Simulation summary

V<sub>2</sub>TaMoS<sub>8</sub> in P-6m2 by r2SCAN-L → density of states within about 0.4 eV of the Fermi level 0.339 states/eV per atom, spin polarisation near the Fermi level -22.24 %, largest spin moment on one atom 1.001 μB
PuRu<sub>3</sub>C in Pm-3m, Pu-site Hf (Hf<sub>Pu</sub>), 14.3% Hf by PBEsol → density of states within about 0.4 eV of the Fermi level 1.514 states/eV per atom, spin polarisation near the Fermi level 72.28 %, net spin moment of the cell 22.98 μB, largest spin moment on one atom 4.237 μB
AlSBr in C2/m, Al-site Ge (Ge<sub>Al</sub>), 1 in 12 by DD-r2SCANH (remark: doubtful) → calculated widest gap near the Fermi level 2.062 eV
HgZn4SeS3Te in Pm by PBE0 (remark: doubtful: it includes the strain energy of another functional's geometry) → energy of mixing from HgZn4Se4Te and HgZn4S4Te in the R3m structure 7.325 meV/atom
Pd4Au3Al in Fmmm by r2SCAN (remark: doubtful: the average over energy may be far from the value at the Fermi level itself, and can even change the other way) → density of states within about 0.4 eV of the Fermi level 0.274 states/eV per atom
Cd<sub>6</sub>Se<sub>5</sub>Te in P31m, (10-10)-oriented surface, 19.6 Å film by PBEsol → electron affinity 4.58 eV
TiNbV in P4/nmm, neutral interstitial O (O<sub>i</sub>), 24-atom cell by r2SCAN → density of states within about 0.4 eV of the Fermi level 1.254 states/eV per atom
MgHfZrAg in P4mm by r2SCAN → calculated band gap 0.00 eV
D019 TiCo3 in P63/mmc by LDA → density of states within about 0.2 eV of the Fermi level 1.536 states/eV per atom, largest spin moment on one atom 0.000 μB
Ba<sub>2</sub>MgSeO<sub>6</sub> in Fm-3m, neutral interstitial H (H<sub>i</sub>), 40-atom cell, from the pure elements by HSE06 (remark: doubtful: it includes the strain energy of another functional's geometry) → formation energy 0.45 eV
Ti<sub>2</sub>AlC in R-3m, neutral Ti vacancy (V<sub>Ti</sub>), 28-atom cell, from the pure elements by HSE06 (remark: doubtful: it includes the strain energy of another functional's geometry) → formation energy 5.37 eV
Nb<sub>6</sub>FeRh in Pm-3, neutral Fe vacancy (V<sub>Fe</sub>), 32-atom cell, from the pure elements by PBEsol → formation energy 3.34 eV